| Crystal | Space group | System | Theory | Remark | Diffusion activation energy at the equilibrium vacancy concentration under Rh-rich conditions [eV] | Diffusion activation energy at the equilibrium vacancy concentration under Al-rich conditions [eV] |
|---|---|---|---|---|---|---|
| rhodium aluminide | Pm-3m, cubic | Zr diffusion via vacancies, on Rh's site, paired with a vacancy of Rh, rich limits set by the pure elements or spontaneous vacancies, ignoring other compounds | PBEsol on r2SCAN geometries | the same calculation in r2SCAN missed its lab check; may not be converged with the cell's size; an upper bound; diffusion in real samples may be far faster | 5.38 | 3.44 |